Calculated properties

DFT-PBEsol predicts that Lu2TiO5(001) surface (Cmcm, no. 63) (slab thickness = 15.4 Å) has an electron affinity of 1.34 eV.
r2SCAN+SOC predicts that As replacing Te (AsTe) (site 3 of 5) in low-temperature triclinic iridium ditelluride (substituted fraction x = 1/30) has a density of states within about 0.4 eV of the Fermi level of 0.398 states/eV per atom.
HSE06+D3(BJ) gives Rh substituting for Te in InSiTe3 (P-31m) (5.56% Rh) a calculated widest gap near the Fermi level of 0.803 eV and a calculated gap between filled and empty levels of 0.000 eV.
As measured, VSi2 (P6222) has a formation enthalpy of -125.52 kJ/mol, or -0.43364 eV/atom (298 K). DFT-PBEsol gives C40 vanadium disilicide a formation energy of -0.58 eV/atom.
AM05 gives a neutral Sc antisite on the Ta site (ScTa) in ScHf2TaC4 (P2/m, no. 10) (32-atom simulation cell) a density of states within about 0.4 eV of the Fermi level of 0.223 states/eV per atom.
hybrid DFT (HSE06) gives In substituting for Ge (next to 1 Ni, 3 Ru and 5 Ti) in Ti2RuNiGe2 (Pmn21) (1 in 8) a density of states within about 0.4 eV of the Fermi level of 0.467 states/eV per atom.
hybrid DFT (HSE06) gives NbMo4(110) surface (I4/m, no. 87) (slab thickness = 15.0 Å) a work function of 3.85 eV.
DFT-PBEsol predicts that Ta2W(110) surface (Cmcm, no. 63) (slab thickness = 9.4 Å) has a work function of 3.91 eV.
HSE06+D3(BJ) gives a neutral Se antisite on the S site (SeS) in Hf3TiS2Se6 (C2/m, no. 12) (36-site supercell, all Δμ = 0 relative to the elemental phases) (remark: doubtful: it includes the strain energy of another functional's geometry) a formation energy of 0.41 eV.
r2SCAN+SOC predicts that a neutral Mg vacancy (VMg) in MgSc2RuC (P4/mmm, no. 123) (30-atom simulation cell) has a density of states within about 0.4 eV of the Fermi level of 0.390 states/eV per atom.
r2SCAN+D3(BJ) predicts that a 2D slab of HfTeSe4 (P2/m, no. 10) (1-layer) has a mean distance to the nearest neighbour of 2.701 Å, a height between the outermost atoms of 3.188 Å, a lattice constant a of 3.839 Å and a lattice constant b of 6.791 Å.
DFT (r2SCAN) gives vanadium replacing Cd in NaCl-type cadmium monosulfide (12.5% V-doped) a lattice constant a of 5.413 Å, a mean distance from the doped site to its 6 nearest neighbours of 2.635 Å and a change in volume per atom of -2.183 %.
hybrid DFT (HSE06) predicts that K4CdBi2(11-20) surface (R-3m, no. 166) (slab thickness = 9.1 Å) has a mean distance to the nearest neighbour of 3.187 Å, a distance between the film's outermost nuclei of 6.316 Å and a shortest distance between two atoms of 2.735 Å.
HSE12 gives a 2D slab of scandium oxyiodide a calculated widest gap near the Fermi level of 3.470 eV and a calculated gap between filled and empty levels of 3.470 eV.
r2SCAN+D3(BJ) gives a 2D slab of Ti2PS2 (R-3m, no. 166) (N = 2 layers) a mean distance to the nearest neighbour of 2.429 Å, a height between the outermost atoms of 14.31 Å and a mean spacing of the layers of 8.583 Å.
SCAN+rVV10 gives rock salt stannous selenide (Fm-3m, no. 225) a calculated gap between filled and empty levels of 0.027 eV.